| crystal | case | theory | remark | result |
|---|---|---|---|---|
| gaseous SnH3(NHtBu) | name: (tert-butylamido)trihydridotin | binary-encounter-Bethe (BEB) theory on G0W0 levels//ωB97X-D3(BJ) | this method missed its lab check | maximum total EI cross section 19.6 Å² |
| gaseous Rh(iPr-amd) | name: (N,N'-diisopropylacetamidinato)rhodium | binary-encounter-Bethe (BEB) theory on G0W0 levels//ωB97X-D3(BJ) | not checked against measurements; a ground state's spin is unsure; spin-contaminated | maximum total EI cross section 37.8 Å²; energy of the electron-impact ionisation cross-section maximum 71 eV |
| gaseous InBr3(CO) | name: tribromo(carbonyl)indium | binary-encounter-Bethe (BEB) theory on G0W0 levels//ωB97X-D3(BJ) | this method missed its lab check | maximum total EI cross section 19.1 Å² |
| gaseous MnS | name: manganese monosulfide | binary-encounter-Bethe (BEB) theory on G0W0 levels//ωB97X-D3(BJ) | not checked against measurements | maximum total EI cross section 9.32 Å²; energy of the electron-impact ionisation cross-section maximum 59 eV |
| gaseous GeMe2(OMe) | name: methoxodimethylgermanium | binary-encounter-Bethe (BEB) theory on Hartree-Fock orbitals with an ωB97M-V threshold | this method missed its lab check | maximum total EI cross section 13.5 Å² |
| gaseous La(allyl)3 | name: tris(allyl)lanthanum | binary-encounter-Bethe (BEB) theory on Hartree-Fock orbitals with an ωB97M-V threshold | not checked against measurements | maximum total EI cross section 28.2 Å²; energy of the electron-impact ionisation cross-section maximum 70 eV |
| gaseous As4 | name: tetraarsenic | binary-encounter-Bethe (BEB) theory on Hartree-Fock orbitals with an ωB97M-V threshold | this method missed its lab check | maximum total EI cross section 16.9 Å² |
| gaseous SeMe(NCO) | name: (isocyanato)(methyl)selenium | binary-encounter-Bethe (BEB) theory on G0W0 levels//ωB97X-D3(BJ) | this method missed its lab check | maximum total EI cross section 11.9 Å² |
| gaseous MoCl2 | name: molybdenum dichloride | binary-encounter-Bethe (BEB) theory on G0W0 levels//ωB97X-D3(BJ) | not checked against measurements | maximum total EI cross section 12.7 Å²; energy of the electron-impact ionisation cross-section maximum 66 eV |
| gaseous V(SiMe3)Cl3 | name: trichloro(trimethylsilyl)vanadium | binary-encounter-Bethe (BEB) theory on Hartree-Fock orbitals with an ωB97M-V threshold | not checked against measurements | maximum total EI cross section 23.2 Å²; energy of the electron-impact ionisation cross-section maximum 74 eV |
| gaseous ZrCl3(OiPr) | name: trichloro(isopropoxo)zirconium | binary-encounter-Bethe (BEB) theory on G0W0 levels//ωB97X-D3(BJ) | not checked against measurements | maximum total EI cross section 24.3 Å²; energy of the electron-impact ionisation cross-section maximum 74 eV |
| gaseous Zn(dmae)2 | name: bis(2-dimethylaminoethoxo)zinc | binary-encounter-Bethe (BEB) theory on G0W0 levels//ωB97X-D3(BJ) | this method missed its lab check | maximum total EI cross section 33.4 Å² |
| gaseous Al(EtCp)Me2 | name: (ethylcyclopentadienyl)dimethylaluminium | binary-encounter-Bethe (BEB) theory on Hartree-Fock orbitals with an ωB97M-V threshold | this method missed its lab check | maximum total EI cross section 24.7 Å² |
| gaseous MnO2F | name: fluorodioxomanganese | binary-encounter-Bethe (BEB) theory on G0W0 levels//ωB97X-D3(BJ) | not checked against measurements; a ground state's spin is unsure | maximum total EI cross section 7.30 Å²; energy of the electron-impact ionisation cross-section maximum 111 eV |
| gaseous Nb(NMe2)2 | name: bis(dimethylamido)niobium | binary-encounter-Bethe (BEB) theory on G0W0 levels//ωB97X-D3(BJ) | not checked against measurements | maximum total EI cross section 25.1 Å²; energy of the electron-impact ionisation cross-section maximum 68 eV |
| gaseous AlCl(NH3) | name: amminechloroaluminium | binary-encounter-Bethe (BEB) theory on Hartree-Fock orbitals with an ωB97M-V threshold | this method missed its lab check | maximum total EI cross section 10.1 Å² |
| gaseous SnH3(NMe2) | name: (dimethylamido)trihydridotin | binary-encounter-Bethe (BEB) theory on G0W0 levels//ωB97X-D3(BJ) | this method missed its lab check | maximum total EI cross section 14.0 Å² |
| gaseous SeMe | name: methylselenium | binary-encounter-Bethe (BEB) theory on Hartree-Fock orbitals with an ωB97M-V threshold | this method missed its lab check | maximum total EI cross section 7.28 Å² |
| gaseous Si(NEt2)2 | name: bis(diethylamido)silicon | binary-encounter-Bethe (BEB) theory on Hartree-Fock orbitals with an ωB97M-V threshold | this method missed its lab check | maximum total EI cross section 28.8 Å² |
| gaseous In(allyl)Me | name: (allyl)(methyl)indium | binary-encounter-Bethe (BEB) theory on G0W0 levels//ωB97X-D3(BJ) | this method missed its lab check | maximum total EI cross section 16.8 Å² |
| gaseous PHF2 | name: difluorophosphine | binary-encounter-Bethe (BEB) theory on Hartree-Fock orbitals with an ωB97M-V threshold | this method missed its lab check | maximum total EI cross section 4.96 Å² |
| gaseous SeHMe | name: hydrido(methyl)selenium | binary-encounter-Bethe (BEB) theory on G0W0 levels//ωB97X-D3(BJ) | this method missed its lab check | maximum total EI cross section 8.23 Å² |
| gaseous Se(SiMe3)F | name: fluoro(trimethylsilyl)selenium | binary-encounter-Bethe (BEB) theory on G0W0 levels//ωB97X-D3(BJ) | this method missed its lab check | maximum total EI cross section 17.9 Å² |
| gaseous TaCl4(OiPr) | name: tetrachloro(isopropoxo)tantalum | binary-encounter-Bethe (BEB) theory on G0W0 levels//ωB97X-D3(BJ) | not checked against measurements | maximum total EI cross section 28.0 Å²; energy of the electron-impact ionisation cross-section maximum 72 eV |